Calculated properties

At the r²SCAN level, triclinic La17Sn6RuO36 [P1] (remark: the magnetic order is undecided) shows a magnetic moment of 0.08 μB per atom. At the r²SCAN level, tetragonal Ta4ZnB [P4/nbm] shows a magnetic moment of 0.00 μB per atom. According to r2SCANh, orthorhombic BiSc15Mo8O48 [Fmm2] has a magnetic moment of 0.00 μB per atom. At the r2SCAN+rVV10 level, tetragonal CdZn4Te4S [I-4] shows a magnetic moment of 0.00 μB per atom.